| Compound | Symmetry | Method | V/N [Å³ per atom] |
|---|---|---|---|
| Sc4InN5 | No. 12 | r2SCAN+D3(BJ)-ATM | 11.5 |
| In5Al2P4As3 | R3m | GFN1-xTB (tight binding) | 25.0 |